Rh2CdGe (P4/mmm, no. 123) by r2SCAN meta-GGA -> computed band gap 0.00 eV